{"formula": "Cu₄HgF₁₂", "sg": "Immm, #71", "xc": "r²SCAN", "DOS at EF [per eV per atom]": 0.092}
{"formula": "VZn₈", "sg": "I4/mmm, #139", "xc": "r²SCAN", "shear elastic modulus [GPa]": 43.5, "Young's modulus (Y) [GPa]": 113, "Poisson ratio (ν)": 0.30, "mass density [g/cc]": 7.49, "hydrostatic bulk modulus [GPa]": 95.4, "universal elastic anisotropy index": 0.70}
{"formula": "TaTe2Cl6", "sg": "P-1", "xc": "r2SCAN+rVV10", "hole effective mass mh* at 3° from [100] [m0]": 0.47, "mh* (3° from b) [m0]": 9.4}
{"formula": "Ca2Pd3GaAl4", "sg": "P-4m2", "xc": "r²SCAN", "unscreened Drude plasma frequency ħω_p [eV]": 5.18, "minimum unscreened ħω_p over polarizations [eV]": 3.52, "lowest plasmon energy [eV]": 13.34, "−Re(ε)/Im(ε) at a wavelength of 633 nm": 1.1, "solar absorptance of an opaque sample [%]": 27, "luminous transmittance of a 10 nm thick film [%]": 33}